Simulation summary

[r2SCAN-D4//ωB97X-D3(BJ)] gas-phase dissociative ionization e⁻ + AlH2(nPr) → AlH2 + nPr⁺ (rearranged) + 2 e⁻ (remark: not checked against measurements): thermochemical threshold energy at 0 K = 10.22 eV
[B2GP-PLYP-D3(BJ)//ωB97X-D3(BJ)] gas-phase dissociative ionization e⁻ + B(CH2SiMe3)Cl2 → B(CH2SiMe3)Cl + Cl⁺ + 2 e⁻ (remark: not checked against measurements): thermochemical threshold energy at 0 K = 18.04 eV
[ωB97M-V//ωB97X-D3(BJ)] gas-phase dissociative ionization e⁻ + SiH2(vinyl) → SiH(vinyl) + H⁺ + 2 e⁻ (remark: not checked against measurements): thermochemical threshold energy at 0 K = 16.15 eV
[ωB97M-V//ωB97X-D3(BJ)] gas-phase dissociative electron attachment e⁻ + AlMe2(SiCl3) → AlMe2 + SiCl3⁻ (remark: not checked against measurements): thermochemical threshold energy at 0 K = 0.25 eV
[B2GP-PLYP-D3(BJ)//ωB97X-D3(BJ)] dissociative electron attachment to gas-phase PtBr2 yielding Br⁻ and PtBr (remark: not checked against measurements): thermochemical threshold energy at 0 K = -0.18 eV
[r2SCAN-D4//ωB97X-D3(BJ)] the gas-phase dissociative electron attachment e⁻ + IrF(CO) → Ir(CO) + F⁻ (remark: not checked against measurements): thermochemical threshold energy at 0 K = 1.05 eV
[B2GP-PLYP-D3(BJ)//ωB97X-D3(BJ)] gas-phase dissociative attachment (e + Rh(NH2)2 → NH2⁻ + Rh(NH2)) (remark: not checked against measurements): thermochemical threshold energy at 0 K = 2.29 eV
[ωB97M-V//ωB97X-D3(BJ)] gas-phase dissociative ionization e⁻ + Zr(CH2tBu)Cl3 → Zr(CH2tBu)Cl2 + Cl⁺ + 2 e⁻ (remark: not checked against measurements): thermochemical threshold energy at 0 K = 18.09 eV
[CCSD(T)//ωB97X-D3(BJ)] gas-phase dissociative electron attachment e⁻ + P(OEt) → P⁻ + OEt (remark: not checked against measurements; a structure keeps a stray imaginary mode): thermochemical threshold energy at 0 K = 2.53 eV
[ωB97M-V//ωB97X-D3(BJ)] the gas-phase dissociative electron attachment e⁻ + TaCl(OEt) → Ta(OEt)⁻ + Cl (remark: not checked against measurements; a ground state's spin is unsure; spin-contaminated): thermochemical threshold energy at 0 K = 5.14 eV
[ωB97M-V//ωB97X-D3(BJ)] gas-phase reaction e + SiH2Br2 → SiH2Br + Br⁺ + 2e (remark: not checked against measurements): thermochemical threshold energy at 0 K = 15.62 eV
[ωB97M-V//ωB97X-D3(BJ)] gas-phase negative ion formation via e⁻ + HfCl2Br2 → HfCl2Br⁻ + Br (remark: not checked against measurements): thermochemical threshold energy at 0 K = 3.09 eV